{"compound": "Zr3Cu4Pb2", "space_group": "P-62m", "method": "GGA-PBEsol", "E_f [eV per atom]": -0.1}
{"compound": "L10 CuPd", "method": "PW91", "remark": "doubtful: it includes the strain energy of another functional's geometry", "mixing energy relative to Pd and Cu in the Fm-3m structure [meV per atom]": -95.83}
{"compound": "ordered HfS0.5SeTe0.5", "system": "niobium incorporated on the hafnium sublattice (next to 2 S, 2 Se and 2 Te) in a sheet, Nb doping level: 12.5%", "method": "GGA-PBEsol", "near-Fermi-level density of states (DOS, window half-width ≈ 0.4 eV) [states/eV per atom]": 0.302}
{"compound": "CdO (cadmium monoxide)", "space_group": "P42/mnm", "system": "(001) face, 5.4 Å thick", "expt.": "CdO (Fm-3m): mean surface energy = 0.5 J/m² (rough surface enthalpy from heat of dissolution of powder, heat of solution calorimetry)", "method": "CHGNet 0.3.0 (machine-learned potential)", "γ_surf [J/m²]": 0.7}
{"compound": "ordered Sn0.5Ge0.25Si0.25", "space_group": "P3m1", "system": "(11-20) face, d_slab = 4.2 Å, hydrogen termination", "method": "r²SCAN", "E_vac − E_VBM [eV]": 5.5}
{"compound": "Hf2ZrS5Te", "space_group": "Cm", "system": "sheet, 1 layer", "method": "PBE+D3(BJ)", "remark": "doubtful", "electron affinity [eV]": 5.1}
{"compound": "A15 Nb3Pb", "system": "neutral hydrogen interstitial defect, 32-atom supercell, Pb-rich conditions", "method": "WC", "remark": "doubtful: it includes the strain energy of another functional's geometry", "ΔEf [eV]": -0.4}
{"compound": "CoCrSi2", "space_group": "P21", "method": "GGA-PBE", "magnetization M [μ_B/atom]": 0.2}
{"compound": "CsSeO4", "space_group": "I41/amd", "system": "(001) face, 7.3 Å thick", "method": "GGA-PBEsol", "nearest-neighbor distance averaged over all atoms [Å]": 1.887, "slab thickness between the outermost nuclei [Å]": 5.287, "minimum interatomic distance [Å]": 1.657}
{"compound": "Si3CGe2", "space_group": "I-4m2", "method": "GGA-PBEsol", "near-Fermi-level density of states (DOS, window half-width ≈ 0.4 eV) [states/eV per atom]": 0.076}
{"compound": "MoSn3S8", "space_group": "R-3m", "system": "Al substituting for Sn, 1 in 6", "method": "r²SCAN", "unit cell dimension a [Å]": 7.287, "lattice parameter c [Å]": 17.55, "average distance from the impurity site to the 6 nearest atoms [Å]": 2.456, "ΔV_atom/V_atom [%]": -2.429}
{"compound": "Ge6Si", "space_group": "Cm", "system": "boron incorporated on the silicon sublattice (site 2 of 2), 1 of 6 replaced", "method": "MACE-MPA-0 (machine-learned potential)", "energy of substitution [eV]": 1.3}
{"compound": "HfO2 (hafnium dioxide)", "space_group": "P-3m1", "system": "neutral oxygen vacancy, 27-atom supercell, O-rich conditions", "method": "GGA-PBE", "remark": "doubtful: it includes the strain energy of another functional's geometry", "ΔEf [eV]": 6.9}
{"compound": "ordered MoS0.5Te1.5", "space_group": "P3m1", "method": "rev-vdW-DF2", "unit cell dimension a [Å]": 3.439, "lattice parameter c [Å]": 13.62}
{"compound": "ordered CoGe0.5Si0.5", "space_group": "P21", "system": "(100) face, 9.0 Å thick", "method": "GGA-PBEsol", "work function φ [eV]": 4.6}
{"compound": "Ga5AlN6", "space_group": "P31m", "system": "(10-10) face, 9.5 Å thick", "method": "GGA-PBEsol", "nearest-neighbor distance averaged over all atoms [Å]": 1.884, "slab thickness between the outermost nuclei [Å]": 7.993, "minimum interatomic distance [Å]": 1.831}
{"compound": "YMn6Sn2Ge4", "space_group": "P-6m2", "method": "revPBE", "near-Fermi-level density of states (DOS, window half-width ≈ 0.4 eV) [states/eV per atom]": 0.534, "spin polarisation near the Fermi level [%]": -2.36, "highest spin moment of any atom [μB]": 2.230}
{"compound": "AgCuIn4", "space_group": "I422", "method": "r²SCAN", "volume [Å3/atom]": 21}
{"compound": "ordered Sn0.2Si0.8C", "space_group": "R3m", "system": "nitrogen incorporated on the carbon sublattice (site 4 of 5), 1 of 15 replaced", "method": "GGA-PBEsol", "energy of substitution [eV]": -0.4}
{"compound": "MgCd2TeS2", "space_group": "Cc", "method": "PET-MAD-S 1.6 (machine-learned potential)", "shear sound speed (polycrystalline) [km/s]": 1.930, "θD^el [K]": 214.4}
{"compound": "GeSnO4", "space_group": "P21/c", "system": "(001) surface, 5.1 Å film", "method": "GGA-PBE", "γ_surf [J/m²]": 1.1}
{"compound": "PdNiSi2", "space_group": "Pmc21", "system": "(010) face, 11.9 Å thick", "method": "GGA-PBEsol", "remark": "doubtful: it includes the strain energy of another functional's geometry", "γ_surf [J/m²]": 2.1}
{"compound": "SnC (tin monocarbide)", "space_group": "Pnnm", "system": "(001) face, 5.3 Å thick", "method": "PW91", "work function φ [eV]": 4.4}
{"compound": "1T-TiSSe", "system": "freestanding sheet, 2 monolayers", "method": "r²SCAN", "near-Fermi-level density of states (DOS, window half-width ≈ 0.2 eV) [states/eV per atom]": 0.166}
{"compound": "ZrSn2GeO8", "space_group": "I-4", "method": "GGA-PBE", "remark": "doubtful: it includes the strain energy of another functional's geometry", "mixing energy relative to Zr3GeO8 and Sn3GeO8 in the I-42m structure [meV per atom]": 3.336}
{"compound": "PtPBr", "space_group": "P3m1", "system": "freestanding sheet, 5 monolayers", "method": "optB88-vdW", "remark": "doubtful", "electron affinity [eV]": 4.8}
{"compound": "Pd2InSb", "space_group": "Pmn21", "system": "(100) face, 7.9 Å thick", "method": "GGA-PBEsol", "theoretical band gap [eV]": 0.0}
{"compound": "ordered YAl2In0.5Ga0.5N4", "space_group": "C2/m", "method": "LDA", "remark": "doubtful: it includes the strain energy of another functional's geometry", "E_f [eV per atom]": -1.4}
{"compound": "Cs6OBrCl3", "space_group": "R-3c", "method": "SevenNet-0 (machine-learned potential)", "E_f [eV per atom]": -1.7}
{"compound": "La3ScO6", "space_group": "R3", "method": "r²SCAN", "remark": "doubtful: it includes the strain energy of another functional's geometry", "E_f [eV per atom]": -3.7}
{"compound": "B4N3P", "space_group": "Cm", "system": "O substituting for N (site 2 of 3), 1 in 15", "method": "GFN1-xTB (tight binding)", "near-Fermi-level density of states (DOS, window half-width ≈ 0.4 eV) [states/eV per atom]": 0.179}
{"compound": "Sn2Ge2C", "space_group": "Cm", "method": "PET-MAD-S 1.6 (machine-learned potential)", "modulus of rigidity (Hill average) [GPa]": 37.69, "VRH-averaged elastic modulus E [GPa]": 96.32, "Poisson's ratio νH in the Hill approximation": 0.278}